crystal	symmetry	case	functional	remark	height of the crossing point above the initial-state minimum in the configuration coordinate diagram, electron capture at q = +1 [eV]
monoclinic HfO2	P2_1/c, #14	pair made of lutetium incorporated on the hafnium sublattice and a vacancy on the oxygen sublattice (LuHf–VO), O site, CN = 3 (Hf), d_avg = 2.08 Å, M = 0 μB (q = +1), 1 μB (q = 0), metastable at q = 0	HISS	from an extrapolated curve; such barriers missed their lab check, and real ones can be far lower	0.06